bare α-Al2O3(0001), surface Al atom (bonded to 3 O, and to Cl of the adsorbate; 0.4 Å above the adsorbate-free surface's top heavy atom; one of 3 alike) beside intact adsorbed HfCl4, coverage 0.73 per nm² by HSE06 ΔSCF on r2SCAN+rVV10 geometries (remark: its lab check passed, but had no case like this; at best metastable, as a reacted form is lower) -> ΔBE(Al 2p3/2) vs. the substrate peak 0.48 eV
bare RuAl(110) surface, surface Al atom (bonded to 6 Ru and 2 Al, and to O of the adsorbate; 0.1 Å above the adsorbate-free surface's top heavy atom) beside intact adsorbed acetic acid, 1.00 nm⁻² coverage by RPBE ΔSCF on r2SCAN+rVV10 geometries (remark: its lab check passed, but had no case like this) -> ΔBE(Al 2p3/2) vs. the substrate peak 0.66 eV
bare NiAl(110) surface, surface Al atom (bonded to 6 Ni and 2 Al, and to F of the adsorbate; 0.2 Å above the adsorbate-free surface's top heavy atom; one of 2 alike) beside intact adsorbed TiF4, 1.08 nm⁻² coverage by r2SCAN ΔSCF on r2SCAN+rVV10 geometries (remark: its lab check passed, but had no case like this) -> ΔBE(Al 2p3/2) vs. the substrate peak 0.57 eV, initial-state contribution to the Al 2p3/2 core-level shift relative to the substrate peak 0.59 eV, core-hole screening contribution to the Al 2p3/2 BE shift relative to the substrate signal -0.02 eV
bare AlN(10-10) surface, surface Al atom (bonded to 3 N, and to C of the adsorbate; level with the adsorbate-free surface's top heavy atom) beside reacted AlMe3 (split into C2H6Al (on Al and N) and CH3 (on Al)), 1.08 nm⁻² coverage by HSE06 ΔSCF on r2SCAN+rVV10 geometries (remark: its lab check passed, but had no case like this; other products may be lower) -> ΔBE(Al 2p3/2) vs. the substrate peak 0.81 eV
amorphous InGaZnO4 with 6.9 OH per nm², Al atom (in C3H8AlO2; bonded to 2 O, and to 2 O of the surface) of the adsorbed product of the step O-AlMe(OiPr)* + H2O → O-Al(OH)(OiPr)* + CH4 (earlier: AlMe2(OiPr) monomer binds at O-H and loses Me as CH4), coverage 0.86 per nm² by PBEsol ΔSCF on r2SCAN+rVV10 geometries (remark: not checked against measurements; one small patch, and a learned potential made the glass; the surface is metastable, as it has a lower form; the product may have lower forms) -> ΔEb(Al 2p3/2) relative to the Al site with bonds to O and 2 C in an isolated Me2Al(OiPr) molecule -0.95 eV